DFT results

At the PBEsol level, HfNbSi₄C₆ [Cm] shows an electronic density of states near the Fermi level (within about 0.4 eV) of 0.297 states/eV per atom.

According to HSE06, YLuAl2O6 [P4/mmm] has a mean atomic volume of 10 Å³/atom.